Computed values

hawleyite (CdS), Pd interstitial (Pd_i) by r2SCAN with HSE06 band edges (remark: a lower state may be missing; less sure for a partly filled d or f shell; a charge may not be stable) → trap level E_t − E_v (2+/+) 0.20 eV, trap depth E_c − E_t (2+/+) 1.90 eV